Calculated properties

According to r2SCAN+D3(BJ), Y2In2Se5S (Cm) (-3% uniaxial strain along [001]) has a lowest Γ-point phonon frequency excluding acoustic modes (imaginary reported as negative) of 26.20 cm-1.